Computed values

thermal ALD of TiSi2 on Si-terminated C49-TiSi2(021) (axes a < c < b) from TiCpCl3, then SiH3N(CH3)2, doses: 10 Pa for 2 s then 100 Pa for 10 s, with 5 s purges
functional: a mean-field microkinetic model on rev-vdW-DF2 (worse than guessing on published processes)
remark: this model missed its lab check; the model has no sink for the precursor's carbon, so any that stays limits growth; no growth of TiSi2, with solid Si3N4 favoured; that may be false, as this functional puts deposition too far uphill
net growth per cycle of silicon at a deposition temperature of 200 °C: 0.00 atoms/nm²
net growth per cycle of titanium at a deposition temperature of 200 °C: 0.00 atoms/nm²

Ti₅Si₃ thermal ALD with alternating TiCl₄ and SiH₂Cl₂ pulses, TiCl₄ first, on Ti₅Si₃(0001) with mixed Si–Ti termination, doses: 10 Pa for 2 s then 100 Pa for 10 s, with 5 s purges
functional: a mean-field microkinetic model on optB88-vdW//rev-vdW-DF2 (worse than guessing on published processes)
remark: this model missed its lab check; some by-products' volatility is assumed; etching; that may be false, as this functional puts deposition too far uphill; the amount may depend on the film's assumed reach
net growth per cycle of silicon at a deposition temperature of 300 °C: -5.6 atoms/nm²
net growth per cycle of titanium at a deposition temperature of 300 °C: -9.4 atoms/nm²
net growth per cycle of silicon at a deposition temperature of 400 °C: -5.6 atoms/nm²
net growth per cycle of titanium at a deposition temperature of 400 °C: -9.4 atoms/nm²